{"formula": "NaTa(BO3)2", "sg": "R-3", "xc": "HSE06 hybrid DFT", "calculated electronic band gap [eV]": 5.71}
{"formula": "Rb2LiY4CuTa8O28", "sg": "C2", "xc": "HSE06 hybrid DFT", "calculated electronic band gap [eV]": 3.26}
{"formula": "NaTi5O4", "sg": "P6_3mc, No. 186", "xc": "r2SCAN+rVV10", "calculated electronic band gap [eV]": 0.00}
{"formula": "Cs4CdSb4As10", "sg": "C2, No. 5", "xc": "HSE06 hybrid DFT", "calculated electronic band gap [eV]": 1.61}
{"formula": "Ba2(O2)(OH)2", "sg": "C2/m, No. 12", "xc": "DD-r2SCANH with spin-orbit coupling", "calculated electronic band gap [eV]": 6.68}
{"formula": "Ni8Zn3GeSi12", "sg": "Imm2, No. 44", "xc": "r2SCAN meta-GGA", "calculated electronic band gap [eV]": 0.00}
{"formula": "TiSi17N24", "sg": "Pm, No. 6", "xc": "HSE06 hybrid DFT", "calculated electronic band gap [eV]": 4.02}
{"formula": "Sc4GeS2", "sg": "Cmcm, No. 63", "xc": "r2SCAN meta-GGA", "calculated electronic band gap [eV]": 0.00}